Calculated properties

formula & symmetry & theory & V/N [Å3/atom] \\
\hline
DyRh5Si3 & #176 & r²SCAN & 14.8 \\
La3CoGa2O9 & #164 & r2SCAN+U & 11.4 \\
Ba4ScIr3O12 & R-3m & r²SCAN & 14.0 \\
Cu2Si & #63 & r²SCAN & 11.9 \\